Simulation summary

a-InGaZnO4, O atom (neighbours Ga at 1.81 Å (which has 4 O), Zn at 1.96 Å (4 O), Zn at 1.96 Å (4 O); 2.81 Å from the defect) at an O vacancy (charge 0; the missing O was bonded to 1 In, 1 Ga and 2 Zn; nearest metals In at 1.7 Å, Ga at 1.7 Å, Zn at 2.4 Å, Zn at 2.8 Å and In at 3.6 Å) | LAK ΔSCF on r2SCAN geometries (remark: not checked against measurements; a learned potential made the glass) | O 1s core-level binding energy shift relative to the O average in the defect-free film: -0.42 eV